Computed values

Crystal	Symmetry	Case	Functional	Remark	Result
added fluorine atom in amorphous W2N	-	in one cell, at the highest saddle of the easiest endless path, with nearby atoms W 2.07, N 2.24, N 2.27, N 2.35, W 2.49 Å away, without zero-point energy	PBEsol on rescaled r²SCAN geometries	not checked against measurements; for H in metallic glasses such barriers are mostly above the measured ones; a learned potential made the glass	activation energy of permeation (per atom, from F2 gas) 0.31 eV
amorphous In-Zn oxide (In:Zn = 1:3)	-	O atom (bonded to 1 In and 3 Zn; 3.89 Å from the defect) at an O vacancy holding one H (charge +1; as H on metal; the missing O was bonded to 1 In and 3 Zn; nearest metals Zn at 1.7 Å, In at 2.1 Å, Zn at 2.2 Å, Zn at 2.5 Å and Zn at 3.1 Å)	LAK on r²SCAN geometries	such values missed their lab check; a learned potential made the glass	quadrupole coupling C_Q of ¹⁷O 2.46 MHz
gas-phase DEA reaction HONO + e⁻ → N(OH)⁻ + O	-	parent molecule: nitrous acid	B2GP-PLYP-D3(BJ)//ωB97X-D3(BJ)	not checked against measurements	thermochemical threshold energy at 0 K 5.54 eV
HfF4(100) with an extra HfF4 formula unit	-	ligand transfer F* + BCl3 → Cl* + BFCl2, which hands Cl to the added Hf atom (originally bonded to 6 F), surface unit cell of 1.52 nm²	RPBE//r²SCAN+rVV10	r2SCAN+rVV10 missed its lab check on barriers; a higher saddle may lie on the way	activation barrier (from the adsorbed state) -0.27 eV; transition-state energy (relative to the separated reactants) 0.44 eV; reverse barrier (from the adsorbed products) 0.32 eV; overall barrier (largest rise from any state to a later one, desorption included) 0.72 eV
one Sb atom on free-standing monolayer 1H-MoS2 with one S vacancy in the upper face	-	at the transition state for passing through	r²SCAN+rVV10	-	deformation energy of the sheet 7.40 eV
1T-HfS2 (monolayer, free-standing), defect: Cl adatom	-	-	dielectric-dependent range-separated hybrid r²SCAN	such values missed their lab check	transition level above valence band (+1/-1) 1.33 eV; transition level below conduction band (+1/-1) 1.73 eV; transition level relative to the vacuum level (+1/-1) -6.17 eV
InN	P63mc	N vacancy at the I2 stacking fault on (0001), net charge +1 e	HSE06 on r²SCAN geometries	not checked against measurements	segregation energy (on the site nearest the fault plane, negative if bound, from the side of the polar fault on which the guest's energy is lower) 0.036 eV; segregation energy (on the lowest site near the fault, negative if bound, from the side of the polar fault on which the guest's energy is lower) -0.007 eV
CH2C(CH2)NCHC on the Si-terminated (111) surface of NiSi2	-	-	rev-vdW-DF2	this method missed its lab check	formation energy (against CH4(g), NH3(g) and H2(g)) 6.07 eV
non-crystalline In-Zn oxide of metal composition In:Zn = 1:1	-	Zn atom (bonded to 4 O at 1.95 to 2.04 Å) (the lower in coupling of 2 such), defect-free, melt-quenched sample 1	r2SCAN meta-GGA	such values missed their lab check; a learned potential made the glass	quadrupole coupling C_Q of ⁶⁷Zn 10.8 MHz; field-gradient asymmetry η 0.71
charge-compensated P-doped monoclinic HfO2 (P21/c) with P on 12.5% of the metal sites and metal vacancies on 3.12% of the metal sites	-	unstressed, disorder represented by a single Hf27P4O64 quasirandom cell	DFT-LDA	not checked against measurements	shortest edge of the pseudocubic cell 5.060 Å; middle edge of the pseudocubic cell 5.086 Å; longest edge of the pseudocubic cell 5.250 Å
HfNBr adsorbed on Hf/N-terminated HfN(100)	-	-	rev-vdW-DF2	-	net Bader charge on the adsorbate -0.87 e; work function change on adsorption (one adsorbate per 1.03 nm²) 1.02 eV; highest harmonic wavenumber of the adsorbate 724 cm-1
SiH3Br(ads) → SiH3(ads) + Br(ads) on TiSi2(111) (C54 phase, Si termination, Si precoverage 17.6 nm⁻²)	-	1.36 nm² surface supercell	harmonic transition-state theory on rev-vdW-DF2	this method missed its lab check on clean surfaces' barriers; the surface itself rearranges; the layer rearranges into a lower form than its reference; the layer has a lower arrangement that the search missed; counts from the reactant's rearranged layer; the search may have missed a lower arrangement of the layer	log10 of the forward rate constant in s⁻¹ (200 °C) 8.6; log10 of the forward rate constant in s⁻¹ (300 °C) 9.1; log10 of the forward rate constant in s⁻¹ (400 °C) 9.5; log10 of the backward rate constant in s⁻¹ (300 °C, per site at unit coverages) -4.5
tetragonal (P4mm) KNbO3(001) sandwiched between SrO-terminated SrIrO3(001) electrodes under short-circuit conditions	-	single-domain NbO2-terminated slab, 17 cation layers thick, cubic perovskite SrIrO3 constrained to the slab's in-plane lattice, abrupt contacts	r²SCAN+rVV10	not checked against measurements; sensitive to the k-mesh; carriers spilled into the film in r2SCAN+rVV10, so barriers and fields reflect a pinned band edge, not the interface	out-of-plane electric field in the film (negative if it opposes the polarization) -1.8 MV/cm
amorphous-phase ZrO2	-	reaction Zr-O + H2 → Zr-H + H-O of one molecule with one Zr-O bond, saddle-point configuration, one Zr–O bond (2.07 Å) picked for low saddle-point energy, attacked Zr bound to 6 O, leaving O shared by 3 Zr, angles of 126° and 129° with this bond	r²SCAN+rVV10	a learned potential made the glass; other bonds change too; the attacked bond doesn't fully break; a higher saddle may lie on the way	imaginary wavenumber with the rest of the glass held still 337 cm-1; distance from the attacked Zr to the leaving O 2.23 Å; distance from the attacked Zr to the molecule's attacking H 2.24 Å; distance from the molecule's attacking H to the transferred H 1.00 Å; distance from the leaving O to the transferred H 1.21 Å
a-Ta2O5 (4.7 OH/nm²)	-	Mo(CO)6 adsorbed, 1.27 nm² surface unit cell	r²SCAN+rVV10	one patch of a glass that a learned potential made; the slab has a lower form	change in the cell's dipole moment on adsorption (positive if its positive end points outward) -0.08 e Å; zero-point correction to the adsorption energy 0.02 eV; harmonic entropy of adsorption (250 °C, 1 bar) -178 J/(mol K)
aqueous GeH2(OH)-SiH3 + HF2⁻ reaction (Ge–Si cleavage, SiGe cluster model)	-	adduct-free direct pathway, 1 M etchant, 3 added explicit waters	LC-ωPBE-D3(BJ)/SMD//B3LYP-D4	this method missed its lab check; the change with temperature is unreliable; ωB97M-V's barriers for Ge and SiGe are far above those from measured etch rates	log10 of the Eyring rate per bond in s⁻¹ (80 °C, 1 mol/L of etchant) -12.4
gas-phase reaction Co(tmeda)Cl2 → CoCl2 + tmeda	-	tmeda: tetramethylethylenediamine	CCSD(T)//PBE0-D3(BJ)	not checked against measurements	reaction enthalpy at 298 K 244.2 kJ/mol
α-cristobalite SiO2(101) with 4.9 single silanols per nm²	-	reaction O-AlMe(OiPr)* + NH3 → O-Al(NH2)(OiPr)* + CH4 (co-reactant's ligand exchange; following O-H* + AlMe2(OiPr) → O-AlMe(OiPr)* + CH4; the grafted Al is bonded to one O and one OH of the surface), 1.63 nm² cell	r²SCAN+rVV10	not checked against measurements	adsorption energy before reaction (negative if bound) -0.85 eV; reaction energy (from the separated reactants to the separated products) -0.73 eV; reaction energy (from the separated reactants to the separated products, at the best site found) -0.95 eV; reaction energy (from the separated reactants to the adsorbed products, before desorption) -0.90 eV; desorption energy of the gaseous product 0.16 eV
Mo(CH2CHCH2)Cp(CO)2 adsorbed on Mo(110)	-	-	rev-vdW-DF2	-	longest C-C bond length within the adsorbate 1.51 Å; longest C-O bond length within the adsorbate 1.37 Å
diamond cubic Si	Fd-3m	In on Si's site next to Se on Si's site, charge +1, atom: In with 3 Si at 2.50 Å and 1 Se at 2.77 Å, part of the defect	HSE06 ΔSCF on r²SCAN geometries	such values missed their lab check, which had only other elements; one k-point can split like atoms by about 0.3 eV	core-level In 3d binding-energy shift (relative to In on Si's site at charge -1) 1.26 eV
CCCCC* formation from the C5* ring on Rh(211)	-	ring-C5: a ring of bare carbon atoms	harmonic transition-state theory on RPBE//rev-vdW-DF2	-	log10 of the backward rate constant in s⁻¹ (300 °C) -2.5
hydroxylated α-Al2O3(0001), with 15.3 bridging OH per nm²	-	C atom (bonded to 3 H and Al; one of 2 alike) of intact adsorbed AlHMe2, coverage 0.73 per nm²	HSE06 ΔSCF on r²SCAN+rVV10 geometries	not checked against measurements	core-level C 1s binding-energy shift (relative to C bonded to 3 H and Al in gaseous AlHMe2) -2.06 eV
gaseous MoO2(NEtMe)⁻	-	singlet, anion of: (ethylmethylamido)dioxomolybdenum	r²SCAN-D4//ωB97X-D3(BJ)	-	electronic energy of the triplet relative to the singlet 0.30 eV
non-crystalline Ga-Zn oxide of metal composition Ga:Zn = 1:5	-	O atom (bonded to 1 Ga and 3 Zn; 3.78 Å from the defect) at interstitial H (charge +1; as a hydroxyl; nearest metals Zn at 2.3 Å, Zn at 2.4 Å, Zn at 2.5 Å, Zn at 2.7 Å and Zn at 3.0 Å)	r2SCAN meta-GGA	such values missed their lab check; a learned potential made the glass	quadrupole coupling C_Q of ¹⁷O -1.30 MHz; field-gradient asymmetry η 0.22
freestanding (011)-oriented nonpolar Pbcn Hf0.5Zr0.5O2 thin film with a thickness of 7 cation layers	-	indices defined for lattice constants 4.9, 5.7, 5.2 Å, hafnium and zirconium occupying alternate planes, nothing adsorbed	one-shot HSE06 on r²SCAN+rVV10 orbitals and geometries	not checked against measurements; the k-mesh can miss a band edge	electron affinity (from the bulk band edge, face with the higher vacuum level) 2.28 eV; electron affinity (from the bulk band edge, face with the lower vacuum level) 2.04 eV
Ru	P63/mmc	Ta on Ru's site at the I2 stacking fault on (0001)	r2SCAN meta-GGA	-	Bader charge of Ta (on the site nearest the fault plane) 1.38 e; distance from Ta to its nearest atom (on the site nearest the fault plane) 2.695 Å; Bader charge of Ta (far from the fault) 1.40 e; distance from Ta to its nearest atom (far from the fault) 2.675 Å; relaxation volume (far from the fault) 4.2 Å³
Ga + Ru system (two neutral atoms in free space)	-	zero of energy at infinitely separated atoms, lowest electronic state obtained	scalar-relativistic PBE0	not checked against measurements	interaction energy (0.3 Å apart) 8590.0 eV; interaction energy (0.35 Å apart) 5763.7 eV; interaction energy (0.4 Å apart) 3990.9 eV; interaction energy (0.45 Å apart) 2872.8 eV; interaction energy (0.5 Å apart) 2096.9 eV; interaction energy (0.6 Å apart) 1094.1 eV
Cu + Xe system (two neutral atoms in free space)	-	different orbitals for different spins, lowest state found	scalar-relativistic Hartree-Fock	unlike r2SCAN's	net number of unpaired spins (0.4 Å apart) 3
C	Fd-3m	Pt substitutional (PtC), net charge +2 e	r2SCAN meta-GGA	-	distance from Pt to C (the 4 nearest C) 1.85 Å; stretching force constant between Pt and C (the 4 nearest C) 28.6 eV/Å²
one H2O molecule on free-standing monolayer 1H-MoS2 with two S vacancies, one in each face and as close as they can be	-	-	RPBE-D3(0) on r²SCAN+rVV10 geometries	r2SCAN+rVV10 missed its lab check on the few such cases measured; the molecule can also react with the sheet	adsorption energy (in its physisorption well, negative if bound) -0.172 eV
thiophene adsorbed on β-Si3N4(0001) with 6.0 NH2 and 6.0 NH per nm²	-	molecular adsorption, coverage 0.67 nm⁻²	r²SCAN+rVV10	not checked against measurements	adsorption energy (negative if bound) -0.41 eV
amorphous phase of In-Ga-Zn-O with 1:3:2 cation stoichiometry	-	Zn atom (neighbours O at 1.91, 1.94, 1.97 and 2.07 Å; nearest metal Zn at 2.81 Å; 4.31 Å from the defect) at an O vacancy (charge +1; the missing O was bonded to 2 Ga and 1 Zn; nearest metals Ga at 1.7 Å, Zn at 2.9 Å, Ga at 3.0 Å, Ga at 3.1 Å and Ga at 3.3 Å)	r2SCAN meta-GGA	a learned potential made the glass; this form is never the stable one in HSE06	net s spin on the atom (in its PAW sphere) 0.003 electrons; net p spin on the atom (in its PAW sphere) 0.002 electrons; net d spin on the atom (in its PAW sphere) 0.001 electrons